compound	system	functional	remark	result
Ge	O interstitial next to N on a lattice site, at the measured lattice, charge +1, atom: Ge with 1 O at 1.76 Å, 1 N at 2.04 Å and 2 Ge at 2.51 Å, 1.8 Å from the defect	r2SCAN ΔSCF	such values missed their lab check; one k-point can split like atoms by about 0.3 eV	initial-state part of the Ge 2p shift (relative to the perfect crystal) 0.71 eV
Si	Sn on a lattice site next to Ge on a lattice site, charge 0, atom: Ge with 3 Si at 2.38 Å and 1 Sn at 2.57 Å, part of the defect	r2SCAN ΔSCF	such values missed their lab check; one k-point can split like atoms by about 0.3 eV	initial-state part of the Ge 2p shift (relative to Ge on Si's site at charge 0) -0.07 eV